Bi2MnTe4 (space group R-3m) by PBE+D3 (remark: D3 may have made this false) → highest Γ-point phonon frequency including LO-TO splitting 152 cm⁻¹
NaCl-type strontium monosulfide by r2SCAN meta-GGA → highest Γ-point phonon frequency including LO-TO splitting 289 cm⁻¹, longitudinal optical phonon frequency at the Γ point 289 cm⁻¹ [expt.: zone-centre LO phonon 284 cm⁻¹ (NaCl type)]
delafossite copper(I) chromite by PBEsol, harmonic, on the crystal relaxed again in that → highest Γ-point phonon frequency including LO-TO splitting 727 cm⁻¹
lanthanum orthovanadate (space group P2_1/c) by DFT-LDA → highest Γ-point phonon frequency including LO-TO splitting 949 cm⁻¹